First-principles data

## Y12Fe6Bi (space group Im-3)
DFT-r2SCAN results
bulk modulus: 53 GPa

## Co2SnAs (space group P21/c)
DFT-r2SCAN results
field gradient Vzz (Sn): -10.5 ×10²¹ V/m²
field gradient's asymmetry (Sn): 0.79
field gradient Vzz (As): -9.98 ×10²¹ V/m²
field gradient's asymmetry (As): 0.17
quadrupole coupling size (As): 75.1 MHz
highest NQR line (As): 37.7 MHz

## Pd4Ti2HfAs4 (space group #6)
DFT-r2SCAN results
field gradient Vzz (Hf): -9.42 ×10²¹ V/m²
field gradient's asymmetry (Hf): 0.13
quadrupole coupling size (Hf): 768 MHz
highest NQR line (Hf): 164 MHz

## Ti2Ta4Nb5 (space group P-1)
DFT-r2SCAN results
mean Bader charge (Ti): 0.95 e
mean Bader charge (Ta): -0.38 e
mean Bader charge (Nb): -0.08 e

## Sn4IrRh3La2 (space group #115)
DFT-r2SCAN results
resistivity times mean free path along worst axis: 34.6 ×10⁻¹⁶ Ω m²

## Co(AsF3)2(AsF6)2 (space group P21/c)
r²SCAN+U+rVV10 results
mean Bader basin volume (Co): 9.0 Å³
mean Bader basin volume (As): 11.0 Å³
mean Bader basin volume (F): 14.2 Å³

## TiGeO4 (space group #14)
DFT-r2SCAN results
bulk over shear modulus: 1.87
longitudinal sound speed: 8.99 km/s
transverse sound speed: 5.02 km/s
mean sound speed: 5.59 km/s
Debye temperature: 776 K
minimum lattice thermal conductivity: 2.3 W/(m K)

## MnCr3(PO4)4 (space group Pm)
DFT-HSE06 results
calculated least direct gap: 2.93 eV

## Co3MnN4 (space group I-42m)
DFT-r2SCAN results
mean Bader basin volume (Co): 9.3 Å³
mean Bader basin volume (Mn): 8.2 Å³
mean Bader basin volume (N): 10.7 Å³

## Np2UCs3Se6 (space group #12)
r²SCAN+rVV10 results
electron mass (at 3° from a): 0.25 m_e
electron mass (along b): 0.32 m_e
electron mass (at 3° from the normal to the ab plane): 0.63 m_e

## Co3MnSi4 (space group #146)
DFT-r2SCAN results
quadrupole coupling size (Co): 46.3 MHz
highest NQR line (Co): 9.88 MHz

## PdBa3As2 (space group #62)
DFT-HSE06 results
calculated band gap: 0.79 eV

## Al3ZnY2 (space group #69)
DFT-r2SCAN results
states at the Fermi level per eV per atom of its element (Y 4d): 0.81
states at the Fermi level per eV per atom of its element (Zn 3d): 0.015
states at the Fermi level per eV per atom of its element (Al 3p): 0.24

## Mn4Nb3Ta (space group #123)
DFT-r2SCAN results
mean Bader charge (Ta): 0.72 e
mean Bader charge (Nb): 0.75 e
mean Bader charge (Mn): -0.74 e

## GaNiBa (space group #14)
DFT-r2SCAN results
mean Bader charge (Ba): 1.17 e
mean Bader charge (Ni): -0.72 e
mean Bader charge (Ga): -0.45 e

## ZnIn2S4 (space group R3m)
r²SCAN+rVV10 results
distance to the next valence band: 0.00 eV